Calculated properties

r2SCAN molecular dynamics run on initially adsorbate-free Al(100) slab with Cl added at an areal density of 6.3 nm⁻², recoil ejection of AlCl from the surface, kick along the outward normal to the group fragment of 1 Al and 1 Cl as a whole with ligands that it shared with its neighbours, which has 7 Al-Al and 1 Cl-Al bonds to the surface and whose Al lies 5.03 Å below the highest atom, 1.27 nm² cell at 0 K, one trajectory after a recoil of 4.885 eV finished: rise of the fragment of 1 Al and 1 Cl (at 14.59 fs) = 0.56 Å, rise of the fragment of 1 Al and 1 Cl (at 26.99 fs) = 1.00 Å, rise of the fragment of 1 Al and 1 Cl (at 43.02 fs) = 1.52 Å, rise of the fragment of 1 Al and 1 Cl (at 63.32 fs) = 2.06 Å, rise of the fragment of 1 Al and 1 Cl (at 86.59 fs) = 2.57 Å, rise of the fragment of 1 Al and 1 Cl (at 109.96 fs) = 3.01 Å